Calculated properties

crystal, system, theory, remark, result
HCl adsorbed on bare 4H-SiC(11-20), "coverage 0.93 per nm², reacted: split into Cl (on Si) and H (on C), 1 Cl-H bond opened", rev-vdW-DF2//r2SCAN+rVV10, the same calculation in r2SCAN+rVV10 missed its lab check; other products may be lower, reactive adsorption energy from the gas (negative if exothermic) -3.17 eV
gas-phase reaction Ti(NH2)3(NMe2) → Ti(NH2)2(NMe2) + NH2, -, PBE0-D3(BJ), -, Ti-N distance to the leaving ligand in the reactant 1.906 Å; total Wiberg-Mayer bond order to the leaving ligand 0.99; relaxed force constant of the bond that breaks 305 N/m; Bader charge on the leaving ligand in the reactant -0.57 e; electronic dissociation energy to unrelaxed fragments 403 kJ/mol